Calculated properties

hybrid DFT (HSE06) gives TiCu4 (I4/m) (remark: without LO-TO splitting) a highest Γ-point phonon frequency of 266 cm^-1.
rVV10 predicts that GeTe2 (P-3m1) (on the lattice of SiTe2) (remark: without LO-TO splitting) has a highest Γ-point phonon frequency of 97 cm^-1.